First-principles data

| compound | symmetry | functional | remark | result |
|---|---|---|---|---|
| Cd5S4Se | R3m | PET-OMat-S (machine-learned potential) | - | V/N 26.9 Å³ per atom |
| Y2PTe2S | P-3m1 | SevenNet-0 (machine-learned potential) | doubtful: it relaxed to a cell whose proportions differ from the given one's by over 8% | bulk modulus B 74 GPa |